Relaxed structures from a DFT study of interstitial S at the ⟨100⟩ edge dislocation in Mo (Im-3m)

They can include metastable forms and reference structures, such as a clean host or a free molecule. Learned potentials proposed many of the starting structures, and made any amorphous part.

The defect in the dipole's cell (Mo588S), relaxed in PBEsol with the first 382 atoms held:
589
Lattice="33.1361 0 0 0.0801 30.9729 2.2131 0 0 8.8525" pbc="T T T"
Mo 2.434 0.115 2.214
Mo 15.677 0.063 2.215
Mo 5.752 0.269 2.214
Mo 12.323 0.321 2.215
Mo 9.05 0.395 2.215
Mo 30.522 2.029 2.214
Mo 17.471 2.063 2.214
Mo 0.67 2.172 2.214
Mo 3.99 2.324 2.214
Mo 14.122 2.3 2.215
Mo 7.349 2.524 2.214
Mo 10.694 2.629 2.215
Mo 22.416 4.029 2.215
Mo 25.617 4.036 2.215
Mo 19.206 4.133 2.215
Mo 28.83 4.128 2.214
Mo 15.973 4.303 2.215
Mo 32.056 4.253 2.214
Mo 2.166 4.386 2.214
Mo 5.458 4.538 2.214
Mo 12.685 4.525 2.216
Mo 8.857 4.796 2.215
Mo 24.039 6.228 2.215
Mo 20.884 6.273 2.215
Mo 27.196 6.273 2.215
Mo 17.724 6.394 2.215
Mo 30.359 6.372 2.214
Mo 0.39 6.494 2.215
Mo 3.573 6.622 2.215
Mo 11.289 6.626 2.218
Mo 14.548 6.554 2.215
Mo 6.757 6.777 2.215
Mo 19.416 8.543 2.215
Mo 22.511 8.459 2.215
Mo 25.614 8.457 2.215
Mo 28.721 8.528 2.214
Mo 31.82 8.642 2.214
Mo 16.344 8.687 2.215
Mo 1.76 8.773 2.214
Mo 13.34 8.846 2.216
Mo 4.787 8.926 2.214
Mo 7.712 9.121 2.216
Mo 10.466 9.086 2.216
Mo 21.018 10.728 2.215
Mo 24.078 10.677 2.214
Mo 27.144 10.715 2.214
Mo 30.202 10.817 2.214
Mo 17.98 10.856 2.215
Mo 0.104 10.951 2.214
Mo 14.979 11.032 2.215
Mo 3.113 11.105 2.214
Mo 12.019 11.245 2.215
Mo 6.087 11.284 2.215
Mo 9.059 11.44 2.216
Mo 22.566 12.93 2.214
Mo 25.606 12.921 2.214
Mo 19.54 13.039 2.215
Mo 28.644 13.005 2.214
Mo 31.664 13.139 2.214
Mo 16.539 13.212 2.215
Mo 1.531 13.295 2.214
Mo 13.554 13.409 2.215
Mo 4.524 13.46 2.214
Mo 7.526 13.598 2.215
Mo 10.556 13.59 2.215
Mo 33.128 15.487 2.214
Mo 2.993 15.645 2.214
Mo 15.066 15.583 2.214
Mo 6.005 15.781 2.215
Mo 9.036 15.83 2.215
Mo 12.066 15.757 2.214
Mo 1.456 17.835 2.215
Mo 13.58 17.935 2.214
Mo 4.477 17.969 2.215
Mo 10.555 18.044 2.214
Mo 7.514 18.054 2.215
Mo 2.918 20.157 2.215
Mo 12.102 20.246 2.214
Mo 5.977 20.26 2.215
Mo 9.043 20.297 2.214
Mo 4.4 22.446 2.214
Mo 7.506 22.517 2.214
Mo 10.61 22.515 2.213
Mo 2.761 24.602 2.214
Mo 5.925 24.702 2.214
Mo 9.081 24.747 2.214
Mo 12.236 24.702 2.214
Mo 4.29 26.847 2.214
Mo 7.504 26.938 2.214
Mo 10.705 26.945 2.214
Mo 2.599 28.945 2.214
Mo 5.874 29.08 2.214
Mo 12.366 29.101 2.214
Mo 9.124 29.161 2.214
Mo 0.778 0.038 4.427
Mo 4.091 0.192 4.427
Mo 13.983 0.196 4.428
Mo 7.407 0.346 4.428
Mo 10.68 0.395 4.428
Mo 32.161 2.1 4.427
Mo 2.322 2.247 4.427
Mo 15.801 2.174 4.428
Mo 5.661 2.414 4.427
Mo 12.339 2.514 4.428
Mo 9 2.595 4.428
Mo 24.013 4.018 4.428
Mo 20.811 4.069 4.428
Mo 27.222 4.077 4.428
Mo 17.583 4.215 4.428
Mo 30.44 4.188 4.428
Mo 0.538 4.319 4.428
Mo 14.342 4.405 4.428
Mo 3.791 4.456 4.427
Mo 7.144 4.661 4.428
Mo 10.455 4.899 4.429
Mo 22.459 6.238 4.428
Mo 25.615 6.241 4.428
Mo 19.301 6.326 4.428
Mo 28.774 6.317 4.427
Mo 31.938 6.432 4.428
Mo 16.128 6.475 4.428
Mo 1.97 6.557 4.427
Mo 12.932 6.615 4.43
Mo 5.148 6.69 4.428
Mo 8.415 6.878 4.427
Mo 24.06 8.447 4.428
Mo 20.96 8.493 4.428
Mo 27.167 8.486 4.428
Mo 17.872 8.609 4.428
Mo 30.271 8.582 4.427
Mo 0.225 8.705 4.427
Mo 3.281 8.844 4.428
Mo 14.824 8.769 4.429
Mo 11.86 8.926 4.429
Mo 6.259 9.002 4.428
Mo 9.098 9.301 4.43
Mo 22.546 10.692 4.428
Mo 25.611 10.685 4.427
Mo 19.496 10.786 4.428
Mo 28.675 10.76 4.427
Mo 16.474 10.94 4.428
Mo 31.725 10.88 4.427
Mo 1.613 11.026 4.427
Mo 13.495 11.123 4.428
Mo 4.602 11.191 4.428
Mo 7.555 11.398 4.428
Mo 10.557 11.389 4.429
Mo 21.05 12.973 4.428
Mo 27.127 12.953 4.427
Mo 18.036 13.118 4.428
Mo 30.156 13.068 4.427
Mo 0.031 13.216 4.427
Mo 15.046 13.31 4.428
Mo 3.028 13.378 4.427
Mo 6.022 13.54 4.428
Mo 12.062 13.508 4.428
Mo 9.043 13.622 4.428
Mo 31.628 15.407 4.428
Mo 16.56 15.487 4.427
Mo 1.492 15.567 4.427
Mo 4.498 15.715 4.428
Mo 13.567 15.676 4.427
Mo 7.518 15.821 4.428
Mo 10.553 15.811 4.428
Mo 33.089 17.759 4.428
Mo 2.965 17.906 4.428
Mo 5.994 18.022 4.428
Mo 12.071 18.002 4.427
Mo 9.035 18.062 4.428
Mo 1.396 20.094 4.428
Mo 4.446 20.214 4.428
Mo 13.624 20.189 4.427
Mo 7.51 20.289 4.427
Mo 10.575 20.283 4.427
Mo 2.85 22.392 4.428
Mo 5.954 22.488 4.427
Mo 9.06 22.527 4.427
Mo 12.161 22.481 4.427
Mo 4.346 24.657 4.427
Mo 7.506 24.734 4.427
Mo 10.661 24.736 4.427
Mo 2.68 26.786 4.427
Mo 5.898 26.898 4.427
Mo 12.31 26.905 4.427
Mo 9.107 26.956 4.427
Mo 0.96 28.874 4.427
Mo 4.24 29.016 4.427
Mo 14.005 29.014 4.428
Mo 7.503 29.132 4.427
Mo 10.745 29.151 4.428
Mo 32.342 30.936 4.427
Mo 2.434 0.115 6.641
Mo 15.677 0.063 6.641
Mo 5.753 0.269 6.64
Mo 12.323 0.321 6.641
Mo 9.05 0.395 6.641
Mo 30.522 2.029 6.641
Mo 17.471 2.063 6.641
Mo 0.67 2.172 6.641
Mo 3.99 2.324 6.64
Mo 14.122 2.3 6.641
Mo 7.349 2.524 6.641
Mo 10.694 2.629 6.641
Mo 22.416 4.029 6.641
Mo 25.617 4.036 6.641
Mo 19.206 4.133 6.641
Mo 28.83 4.128 6.641
Mo 15.973 4.303 6.641
Mo 32.056 4.253 6.641
Mo 2.166 4.386 6.641
Mo 5.458 4.538 6.64
Mo 12.685 4.525 6.642
Mo 8.857 4.797 6.641
Mo 24.039 6.228 6.641
Mo 20.884 6.273 6.641
Mo 27.196 6.273 6.641
Mo 17.724 6.394 6.641
Mo 30.359 6.372 6.64
Mo 0.39 6.494 6.641
Mo 3.573 6.622 6.641
Mo 11.289 6.626 6.643
Mo 14.548 6.554 6.642
Mo 6.757 6.777 6.641
Mo 19.416 8.543 6.641
Mo 22.511 8.459 6.641
Mo 25.614 8.457 6.641
Mo 28.721 8.528 6.641
Mo 31.82 8.642 6.64
Mo 16.344 8.687 6.642
Mo 1.76 8.773 6.64
Mo 13.34 8.846 6.643
Mo 4.787 8.926 6.641
Mo 7.712 9.121 6.642
Mo 10.466 9.086 6.643
Mo 21.018 10.728 6.641
Mo 24.078 10.677 6.641
Mo 27.144 10.715 6.64
Mo 30.202 10.817 6.64
Mo 17.98 10.856 6.641
Mo 0.104 10.951 6.64
Mo 14.979 11.032 6.641
Mo 3.113 11.105 6.64
Mo 12.019 11.245 6.641
Mo 6.087 11.284 6.641
Mo 9.059 11.44 6.642
Mo 22.566 12.93 6.641
Mo 25.606 12.921 6.64
Mo 19.54 13.039 6.641
Mo 28.644 13.005 6.64
Mo 31.664 13.139 6.64
Mo 16.539 13.212 6.641
Mo 1.531 13.295 6.64
Mo 13.554 13.409 6.641
Mo 4.524 13.46 6.64
Mo 7.526 13.598 6.641
Mo 10.556 13.59 6.641
Mo 33.128 15.487 6.64
Mo 2.993 15.645 6.641
Mo 15.066 15.583 6.64
Mo 6.005 15.781 6.641
Mo 9.036 15.83 6.641
Mo 12.066 15.757 6.641
Mo 1.456 17.835 6.641
Mo 13.58 17.935 6.64
Mo 4.477 17.969 6.641
Mo 10.555 18.044 6.64
Mo 7.514 18.054 6.641
Mo 2.918 20.157 6.641
Mo 12.102 20.246 6.64
Mo 5.977 20.26 6.641
Mo 9.043 20.297 6.64
Mo 4.4 22.446 6.641
Mo 7.506 22.517 6.64
Mo 10.61 22.515 6.64
Mo 2.761 24.602 6.641
Mo 5.925 24.702 6.64
Mo 9.081 24.747 6.64
Mo 12.236 24.702 6.64
Mo 4.29 26.847 6.64
Mo 7.504 26.938 6.64
Mo 10.705 26.945 6.64
Mo 2.599 28.945 6.64
Mo 5.874 29.08 6.64
Mo 12.366 29.101 6.641
Mo 9.124 29.161 6.64
Mo 0.778 0.038 8.854
Mo 4.091 0.192 8.854
Mo 13.983 0.196 8.854
Mo 7.407 0.346 8.854
Mo 10.68 0.395 8.855
Mo 32.161 2.1 8.854
Mo 2.322 2.247 8.854
Mo 15.801 2.174 8.855
Mo 5.661 2.414 8.854
Mo 12.339 2.514 8.855
Mo 9 2.595 8.855
Mo 24.013 4.018 8.855
Mo 20.811 4.069 8.854
Mo 27.222 4.077 8.854
Mo 17.583 4.215 8.854
Mo 30.44 4.188 8.854
Mo 0.538 4.319 8.854
Mo 14.341 4.405 8.855
Mo 3.791 4.456 8.854
Mo 7.144 4.661 8.855
Mo 10.456 4.897 8.856
Mo 22.459 6.238 8.855
Mo 25.615 6.241 8.855
Mo 19.301 6.326 8.855
Mo 28.774 6.317 8.854
Mo 31.938 6.432 8.855
Mo 16.128 6.475 8.855
Mo 1.97 6.557 8.854
Mo 12.932 6.615 8.857
Mo 5.148 6.69 8.855
Mo 8.415 6.878 8.854
Mo 24.06 8.447 8.855
Mo 20.96 8.493 8.855
Mo 27.167 8.486 8.854
Mo 17.872 8.609 8.855
Mo 30.271 8.582 8.854
Mo 0.225 8.705 8.854
Mo 3.281 8.844 8.854
Mo 14.824 8.769 8.856
Mo 11.86 8.926 8.856
Mo 6.259 9.002 8.855
Mo 9.098 9.301 8.856
Mo 22.546 10.692 8.854
Mo 25.611 10.685 8.854
Mo 19.496 10.786 8.855
Mo 28.675 10.76 8.854
Mo 16.474 10.94 8.855
Mo 31.725 10.88 8.854
Mo 1.613 11.026 8.854
Mo 13.495 11.123 8.855
Mo 4.602 11.192 8.854
Mo 7.555 11.398 8.854
Mo 10.557 11.389 8.855
Mo 21.05 12.973 8.854
Mo 27.127 12.953 8.854
Mo 18.036 13.118 8.855
Mo 30.156 13.068 8.854
Mo 0.031 13.216 8.854
Mo 15.046 13.31 8.855
Mo 3.028 13.378 8.854
Mo 6.022 13.54 8.855
Mo 12.062 13.508 8.855
Mo 9.043 13.622 8.855
Mo 31.628 15.407 8.854
Mo 16.56 15.487 8.854
Mo 1.492 15.567 8.854
Mo 4.498 15.715 8.855
Mo 13.567 15.676 8.854
Mo 7.518 15.821 8.855
Mo 10.553 15.811 8.854
Mo 33.089 17.759 8.855
Mo 2.965 17.906 8.854
Mo 5.994 18.022 8.855
Mo 12.071 18.002 8.854
Mo 9.035 18.062 8.854
Mo 1.396 20.094 8.855
Mo 4.446 20.214 8.854
Mo 13.624 20.189 8.854
Mo 7.51 20.289 8.854
Mo 10.575 20.283 8.854
Mo 2.85 22.392 8.854
Mo 5.954 22.488 8.854
Mo 9.06 22.527 8.854
Mo 12.161 22.481 8.854
Mo 4.346 24.657 8.854
Mo 7.506 24.734 8.854
Mo 10.661 24.736 8.853
Mo 2.68 26.786 8.854
Mo 5.898 26.898 8.854
Mo 12.31 26.905 8.854
Mo 9.107 26.956 8.854
Mo 0.96 28.874 8.854
Mo 4.24 29.016 8.854
Mo 14.005 29.014 8.854
Mo 7.503 29.132 8.854
Mo 10.745 29.151 8.854
Mo 32.342 30.936 8.854
Mo 24.005 1.816 2.216
Mo 20.755 1.893 2.214
Mo 27.247 1.885 2.215
Mo 24.085 15.143 2.213
Mo 21.056 15.213 2.214
Mo 27.118 15.188 2.214
Mo 30.129 15.326 2.214
Mo 18.055 15.387 2.214
Mo 22.568 17.379 2.211
Mo 25.598 17.363 2.212
Mo 28.604 17.506 2.214
Mo 19.566 17.558 2.213
Mo 31.594 17.675 2.214
Mo 16.58 17.76 2.213
Mo 24.079 19.516 2.212
Mo 21.1 19.695 2.215
Mo 27.06 19.655 2.216
Mo 18.141 19.934 2.213
Mo 30.022 19.86 2.215
Mo 33.023 20.022 2.215
Mo 15.138 20.115 2.213
Mo 22.675 21.821 2.238
Mo 25.482 21.792 2.234
Mo 28.363 22.037 2.214
Mo 19.792 22.096 2.212
Mo 31.373 22.201 2.214
Mo 1.306 22.332 2.215
Mo 16.776 22.284 2.213
Mo 13.705 22.429 2.214
Mo 21.718 24.239 2.248
Mo 29.583 24.343 2.218
Mo 18.551 24.412 2.216
Mo 32.742 24.481 2.215
Mo 15.39 24.579 2.213
Mo 27.668 26.416 2.212
Mo 20.451 26.46 2.211
Mo 30.957 26.587 2.214
Mo 1.066 26.723 2.214
Mo 17.159 26.67 2.214
Mo 13.917 26.841 2.214
Mo 22.398 28.426 2.214
Mo 25.737 28.412 2.215
Mo 29.116 28.635 2.212
Mo 18.999 28.688 2.211
Mo 32.446 28.802 2.214
Mo 15.65 28.91 2.215
Mo 24.075 30.578 2.215
Mo 20.785 30.698 2.21
Mo 27.356 30.677 2.21
Mo 17.434 30.92 2.214
Mo 30.676 30.857 2.214
Mo 26.422 24.198 2.258
Mo 24.073 26.128 2.337
Mo 22.382 1.836 4.428
Mo 25.623 1.835 4.428
Mo 19.112 1.977 4.426
Mo 28.878 1.955 4.427
Mo 24.086 12.91 4.427
Mo 22.569 15.165 4.428
Mo 25.603 15.152 4.428
Mo 19.555 15.297 4.429
Mo 28.624 15.255 4.428
Mo 24.082 17.354 4.429
Mo 27.103 17.425 4.427
Mo 21.063 17.459 4.426
Mo 30.097 17.59 4.428
Mo 18.076 17.658 4.426
Mo 15.085 17.854 4.427
Mo 22.579 19.588 4.422
Mo 25.58 19.567 4.423
Mo 19.629 19.837 4.429
Mo 28.533 19.778 4.429
Mo 31.517 19.944 4.428
Mo 16.645 20.029 4.427
Mo 24.081 21.703 4.427
Mo 21.266 22.01 4.437
Mo 26.891 21.963 4.439
Mo 29.86 22.118 4.428
Mo 18.291 22.19 4.426
Mo 32.904 22.269 4.429
Mo 15.243 22.363 4.427
Mo 20.137 24.319 4.411
Mo 28.001 24.27 4.413
Mo 31.152 24.414 4.428
Mo 1.182 24.544 4.427
Mo 16.982 24.498 4.427
Mo 13.817 24.648 4.426
Mo 22.198 26.279 4.427
Mo 25.932 26.25 4.431
Mo 29.324 26.51 4.425
Mo 18.796 26.573 4.423
Mo 32.582 26.657 4.427
Mo 15.534 26.76 4.427
Mo 24.068 28.36 4.424
Mo 27.424 28.52 4.421
Mo 20.704 28.553 4.421
Mo 30.789 28.728 4.425
Mo 17.317 28.805 4.425
Mo 22.435 30.624 4.419
Mo 25.713 30.614 4.421
Mo 19.117 30.806 4.426
Mo 29.016 30.771 4.427
Mo 24.061 24.208 4.979
Mo 24.005 1.816 6.641
Mo 20.756 1.893 6.641
Mo 27.247 1.885 6.641
Mo 24.086 15.144 6.641
Mo 21.058 15.216 6.64
Mo 27.116 15.19 6.64
Mo 30.128 15.326 6.641
Mo 18.055 15.387 6.641
Mo 22.571 17.393 6.64
Mo 25.594 17.376 6.641
Mo 28.6 17.51 6.641
Mo 19.57 17.562 6.64
Mo 31.592 17.676 6.641
Mo 16.583 17.762 6.64
Mo 24.079 19.568 6.639
Mo 21.11 19.712 6.638
Mo 27.051 19.672 6.639
Mo 18.141 19.935 6.641
Mo 30.021 19.862 6.642
Mo 33.023 20.021 6.642
Mo 15.138 20.115 6.64
Mo 22.698 21.901 6.624
Mo 25.456 21.877 6.628
Mo 19.787 22.11 6.637
Mo 28.364 22.052 6.638
Mo 31.376 22.197 6.641
Mo 1.307 22.332 6.641
Mo 16.772 22.282 6.64
Mo 13.703 22.43 6.64
Mo 26.417 24.229 6.612
Mo 21.709 24.26 6.609
Mo 29.594 24.345 6.645
Mo 18.539 24.414 6.643
Mo 32.745 24.482 6.641
Mo 15.387 24.579 6.64
Mo 24.058 26.286 6.624
Mo 27.694 26.428 6.635
Mo 20.429 26.469 6.634
Mo 30.957 26.592 6.64
Mo 1.065 26.723 6.64
Mo 17.158 26.675 6.64
Mo 13.917 26.841 6.64
Mo 22.348 28.474 6.635
Mo 25.783 28.455 6.637
Mo 29.13 28.642 6.642
Mo 18.985 28.695 6.64
Mo 32.447 28.803 6.641
Mo 15.649 28.911 6.64
Mo 24.075 30.577 6.646
Mo 20.781 30.699 6.642
Mo 27.359 30.678 6.643
Mo 17.433 30.92 6.641
Mo 30.677 30.858 6.641
Mo 24.067 24.144 7.944
Mo 24.082 17.356 8.849
Mo 19.633 19.841 8.849
Mo 21.269 22.013 8.844
Mo 26.888 21.966 8.844
Mo 22.172 26.291 8.832
Mo 25.952 26.262 8.833
Mo 22.382 1.839 8.854
Mo 25.623 1.837 8.854
Mo 19.112 1.976 8.854
Mo 28.878 1.954 8.855
Mo 24.086 12.911 8.853
Mo 22.569 15.164 8.852
Mo 25.603 15.151 8.852
Mo 19.555 15.298 8.853
Mo 28.623 15.256 8.852
Mo 27.104 17.425 8.854
Mo 21.063 17.458 8.853
Mo 30.097 17.591 8.854
Mo 18.076 17.66 8.853
Mo 15.085 17.854 8.853
Mo 22.581 19.598 8.854
Mo 25.578 19.577 8.854
Mo 28.529 19.783 8.85
Mo 31.515 19.945 8.854
Mo 16.647 20.031 8.853
Mo 24.08 21.691 8.859
Mo 29.859 22.12 8.855
Mo 18.292 22.193 8.853
Mo 32.903 22.269 8.855
Mo 15.244 22.363 8.853
Mo 20.144 24.321 8.863
Mo 27.99 24.271 8.865
Mo 31.149 24.416 8.852
Mo 1.181 24.544 8.854
Mo 16.983 24.499 8.851
Mo 13.817 24.648 8.854
Mo 29.323 26.506 8.857
Mo 18.797 26.569 8.854
Mo 32.581 26.657 8.854
Mo 15.534 26.761 8.853
Mo 24.068 28.324 8.879
Mo 20.713 28.543 8.854
Mo 27.415 28.509 8.855
Mo 30.787 28.726 8.856
Mo 17.319 28.804 8.856
Mo 22.438 30.618 8.859
Mo 25.71 30.609 8.859
Mo 19.117 30.807 8.854
Mo 29.017 30.771 8.855
S 24.073 23.805 10.36
